Computed values

| Formula | Space group | Method | Result |
|---|---|---|---|
| orthorhombic SnTe₂ | Ibam | r2SCAN+rVV10 | electron DOS effective mass 0.31 m_e; conduction-band effective DOS at 300 K 4.2e+18 cm⁻³; CB1–CB2 separation 2.02 eV; hole effective mass 0.75 m_e; hole DOS effective mass 1.2 m_e; NV (300 K) 3.1e+19 cm⁻³ |
| Tl2HfI5Br | I4mm | r2SCAN+rVV10 | electron DOS effective mass 1.3 m_e; conduction-band effective DOS at 300 K 3.9e+19 cm⁻³; CB1–CB2 separation 0.12 eV; hole effective mass 0.88 m_e; hole DOS effective mass 3.0 m_e; NV (300 K) 1.3e+20 cm⁻³ |
| monoclinic Cd₃Rb₂Cl₈ | C2/m | r2SCAN+rVV10 | electron DOS effective mass 0.47 m_e; conduction-band effective DOS at 300 K 8e+18 cm⁻³; CB1–CB2 separation 1.25 eV; hole effective mass 14 m_e; hole DOS effective mass 11 m_e; NV (300 K) 9.2e+20 cm⁻³ |
| triclinic ordered Rb₃.₅Na₀.₅ZnO₃ | P1̄ | r2SCAN | electron DOS effective mass 0.39 m_e; conduction-band effective DOS at 300 K 6.2e+18 cm⁻³; CB1–CB2 separation 1.42 eV; hole effective mass 27 m_e; hole DOS effective mass 20 m_e; NV (300 K) 2.3e+21 cm⁻³ |
| monoclinic RuCa₂F₈ | C2/m | r2SCAN | electron DOS effective mass 28 m_e; conduction-band effective DOS at 300 K 3.6e+21 cm⁻³; gap to the next-higher conduction band in the same spin channel 0.02 eV; hole DOS effective mass 28 m_e; NV (300 K) 3.6e+21 cm⁻³; VB1–VB2 splitting in the spin channel of the VBM 0.72 eV |
| orthorhombic Hf₂AcLiN₄ | Cmcm | r2SCAN | electron DOS effective mass 0.40 m_e; conduction-band effective DOS at 300 K 6.3e+18 cm⁻³; CB1–CB2 separation 0.77 eV; hole effective mass 1.0 m_e; hole DOS effective mass 1.8 m_e; NV (300 K) 5.8e+19 cm⁻³ |
| alphaII-VO₅P | - | r2SCAN+rVV10 | electron DOS effective mass 6.5 m_e; conduction-band effective DOS at 300 K 4.1e+20 cm⁻³; CB1–CB2 separation 0.23 eV; hole effective mass 7.8 m_e; hole DOS effective mass 20 m_e; NV (300 K) 2.2e+21 cm⁻³ |
| monoclinic CsLiSeO₃·2H₂O | Cm | r2SCAN | electron DOS effective mass 1.8 m_e; conduction-band effective DOS at 300 K 6e+19 cm⁻³; CB1–CB2 separation 0.43 eV; hole effective mass 5.0 m_e; hole DOS effective mass 8.0 m_e; NV (300 K) 5.7e+20 cm⁻³ |
| ZnIn2F4 | I4/mmm | r2SCAN | electron DOS effective mass 1.2 m_e; conduction-band effective DOS at 300 K 3.2e+19 cm⁻³; CB1–CB2 separation 0.71 eV; hole effective mass 1.3 m_e; hole DOS effective mass 4.7 m_e; NV (300 K) 2.6e+20 cm⁻³ |
| triclinic P₂Br₄ | P1̄ | r2SCAN+rVV10 | electron DOS effective mass 1.3 m_e; conduction-band effective DOS at 300 K 3.6e+19 cm⁻³; CB1–CB2 separation 0.78 eV; hole effective mass 1.7 m_e; hole DOS effective mass 2.1 m_e; NV (300 K) 7.6e+19 cm⁻³ |
| monoclinic NbCrO₄ | C2/m | r2SCAN+U | electron DOS effective mass 2.3 m_e; conduction-band effective DOS at 300 K 8.6e+19 cm⁻³; gap to the next-higher conduction band in the same spin channel 0.03 eV; hole effective mass 1.6 m_e; hole DOS effective mass 2.3 m_e; NV (300 K) 8.9e+19 cm⁻³ |
| tetragonal GaFrH₄ | P4₂/nmc | r2SCAN | electron DOS effective mass 0.77 m_e; conduction-band effective DOS at 300 K 1.7e+19 cm⁻³; CB1–CB2 separation 0.13 eV; hole effective mass 2.8 m_e; hole DOS effective mass 9.2 m_e; NV (300 K) 7e+20 cm⁻³ |